## EuNbF₆ [R3̄m]
r²SCAN results
electron occupation of the 2p subshell per fluorine atom: 5.5
mean energy of the filled fluorine 2p states measured from the valence band edge: -7.14 eV